DFT results

At the HSE06 + spin-orbit coupling level, CuAlOSe (space group P4/nmm, No. 129) shows a undoped Seebeck coefficient (a, 300 K) of 67 μV/K, a undoped Seebeck coefficient (a, 600 K) of 77 μV/K, a undoped Seebeck coefficient (a, 900 K) of 72 μV/K, a undoped Seebeck coefficient (c, 300 K) of -12 μV/K, a undoped Seebeck coefficient (c, 600 K) of -19 μV/K and a undoped Seebeck coefficient (c, 900 K) of -15 μV/K. According to r2SCAN, h-TbInO$_3$ has a mean phonon frequency (Tb) of 138 cm-1, a mean phonon frequency (In) of 180 cm-1 and a mean phonon frequency (O) of 416 cm-1. According to HSE06 + spin-orbit coupling, n-type carriers in AgNO$_3$ (space group R3c, No. 161) has a highest power factor over relaxation time (300 K) of 7.3 ×10¹⁰ W/(m K² s), a highest power factor over relaxation time (600 K) of 20 ×10¹⁰ W/(m K² s) and a highest power factor over relaxation time (900 K) of 34 ×10¹⁰ W/(m K² s). At the r2SCAN+rVV10 level, TlSmS2 (space group R-3m) (at 300 K) shows a frequency below which heat is carried (50%) of 63 cm-1 and a frequency below which heat is carried (90%) of 130 cm-1. According to r2SCAN, LaNi2Si2 (space group I4/mmm) has a superconducting gap of 0.11 meV, a London penetration depth of 51 nm, a coherence length of 620 nm, a Sommerfeld coefficient with phonon enhancement of 10 mJ/(K² mol of formula units), a states of both spins at Fermi level of 0.59 per eV per atom and a plasma energy of 4.6 eV. According to r2SCAN + spin-orbit coupling, mobile holes (h⁺) in SrSn$_3$Te$_4$ (space group P4/mmm, No. 123) (remark: The undoped crystal's own electrons and holes change the coefficient by 10 μV/K or more up to 10¹⁸ per cm³ at 600 K and up to 10¹⁹ at 900 K, and the second set's often at heavier doping and lower temperature too. Those values hang on the gap, and on giving electrons and holes the same relaxation time. r2SCAN usually makes a gap too narrow. HSE06 gives these bands a gap of 0.29 eV) has a Seebeck coefficient at 300 K (doping 1e+18 per cm³) of 210 μV/K, a Seebeck coefficient at 300 K (doping 1e+19 per cm³) of 163 μV/K and a Seebeck coefficient at 300 K (doping 1e+20 per cm³) of 70 μV/K. At the r2SCAN level, CoSn$_3$ (space group Cmce, No. 64) shows a percent change of axes for 1 percent of volume (a) of 0.53, a percent change of axes for 1 percent of volume (b) of 0.25 and a percent change of axes for 1 percent of volume (c) of 0.23. According to r2SCAN+U, BaTi$_3$(BO$_3$)$_4$ (space group C2, No. 5) has an isochoric specific heat at 298 K of 0.616 J/(g K). According to r2SCAN, La3MnGaS7 (space group P63) (at 300 K) has a cubic forces at classical thermal displacements percent of harmonic of 18, a four phonon percent of heat carrying phonons scattering of 7 and a tunnelling percent of conductivity of 13. At the r2SCAN level, the O 1s core level of Ba$_2$CuO$_3$ (space group Immm, No. 71) (reference: IrO2, in space group 136) shows a binding energy from the valence band top of 528.17 eV, a binding energy shift of -1.83 eV, an initial state part of the shift of -2.52 eV and a screening part of the shift of 0.69 eV. According to r2SCAN + spin-orbit coupling, CaAgBi (space group P63mc) (remark: The undoped crystal's own electrons and holes change the coefficient by 10 μV/K or more up to 10²⁰ per cm³ at 300 K, up to 10²⁰ at 600 K and up to 10²⁰ at 900 K, and the second set's often at heavier doping and lower temperature too. Those values, of which some even have their sign reversed, hang on the overlap, and on giving electrons and holes the same relaxation time. r2SCAN can close a real gap. HSE06 gives these bands no gap) has a undoped Seebeck coefficient with scattering by density of states (300 K) of 66 μV/K, a undoped Seebeck coefficient with scattering by density of states (600 K) of 67 μV/K and a undoped Seebeck coefficient with scattering by density of states (900 K) of 56 μV/K. According to r2SCAN, CuMg(SO$_4$)$_2$ (space group P2$_1$/c, No. 14) has a magnetic moment of 0.00 μB per atom. According to r2SCAN + spin-orbit coupling, CaP7 (space group P21/c) (remark: The undoped crystal's own electrons and holes change the coefficient by 10 μV/K or more up to 10¹⁸ per cm³ at 900 K, and the second set's often at heavier doping and lower temperature too. Those values hang on the gap, and on giving electrons and holes the same relaxation time. r2SCAN usually makes a gap too narrow. HSE06 gives these bands a gap of 1.62 eV) has a undoped Seebeck coefficient (600 K) of -238 μV/K and a undoped Seebeck coefficient (900 K) of -133 μV/K. According to HSE06 + spin-orbit coupling, SrNiC$_2$ (space group Amm2, No. 38) has a undoped conductivity over relaxation time (a, 300 K) of 0.00010 ×10¹⁸ per Ω m s, a undoped conductivity over relaxation time (a, 600 K) of 0.042 ×10¹⁸ per Ω m s, a undoped conductivity over relaxation time (a, 900 K) of 0.42 ×10¹⁸ per Ω m s, a undoped conductivity over relaxation time (b, 300 K) of 0.00011 ×10¹⁸ per Ω m s, a undoped conductivity over relaxation time (b, 600 K) of 0.047 ×10¹⁸ per Ω m s and a undoped conductivity over relaxation time (b, 900 K) of 0.49 ×10¹⁸ per Ω m s. At the r2SCAN+U+rVV10 and HSE06 level, MnZrF$_6$·5H$_2$O (space group C2, No. 5) shows a highest polar longitudinal frequency of 3682 cm-1. At the r2SCAN level, zinc-blende GaN shows a Frohlich binding (hole) of 87 meV and a Frohlich binding (electron) of 38 meV.